Computed values

the strontium calcium silicide SrCaSi [P-62m, hexagonal] was studied in LAK, where its net spin moment equals 0.0 Bohr magnetons per atom.
the yttrium boride Y<sub>7</sub>B [Cmcm, orthorhombic] was studied in r²SCAN (remark: the magnetic order is undecided), where its net spin moment equals 0.5 Bohr magnetons per atom.
Within r²SCAN, the lanthanum niobium oxide La<sub>2</sub>NbO<sub>4</sub> [I-4m2, tetragonal] is found to have a net spin moment of 0.0 Bohr magnetons per atom.
BN<sub>3</sub>Zn<sub>3</sub> [I-43m, cubic] was studied in r²SCAN, where its net spin moment equals 0.0 Bohr magnetons per atom.
the potassium manganese chromium oxide K<sub>3</sub>MnCrO<sub>8</sub> [R3m, rhombohedral] was studied in r²SCAN+rVV10, where its net spin moment equals 0.0 Bohr magnetons per atom.
Br<sub>2</sub>C<sub>2</sub>Cd [P-3m1, trigonal] was studied in r²SCAN+D4, where its net spin moment equals 0.0 Bohr magnetons per atom.
Within r²SCAN, the lanthanum beryllium oxide La<sub>2</sub>BeO<sub>4</sub> [I-42d, tetragonal] is found to have a net spin moment of 0.0 Bohr magnetons per atom.
Within r²SCAN+rVV10, CuInZrTe4 [P3m1] is found to have a net spin moment of 0.0 Bohr magnetons per atom.
Within r²SCAN+rVV10, the platinum indium telluride Pt<sub>2</sub>In<sub>2</sub>Te<sub>5</sub> [P6<sub>3</sub>/mmc, hexagonal] is found to have a net spin moment of 0.0 Bohr magnetons per atom.
zirconium tetrafluoride (ZrF<sub>4</sub>) [Cmme, orthorhombic] was studied in r²SCAN+rVV10, where its net spin moment equals 0.0 Bohr magnetons per atom.
AlBLi<sub>2</sub>O<sub>4</sub> [I-4, tetragonal] was studied in r²SCAN, where its net spin moment equals 0.0 Bohr magnetons per atom.
La2NiO5 [Pc] was studied in r²SCAN+U (remark: the magnetic order is undecided), where its net spin moment equals 0.1 Bohr magnetons per atom.
the Sc-Pd-Pt-Ga compound Sc<sub>2</sub>Pd<sub>3</sub>PtGa<sub>2</sub> [Pn-3m, cubic] was studied in r²SCAN, where its net spin moment equals 0.0 Bohr magnetons per atom.
Gd3Nb4O3 [Cm] was studied in r²SCAN (remark: the magnetic order is undecided), where its net spin moment equals 1.0 Bohr magnetons per atom.
Within GGA-PBEsol, CFe<sub>2</sub>SiY [Cmcm, orthorhombic] is found to have a net spin moment of 0.0 Bohr magnetons per atom.
Within r²SCAN+U, RuV2O5 [C2] is found to have a net spin moment of 0.3 Bohr magnetons per atom.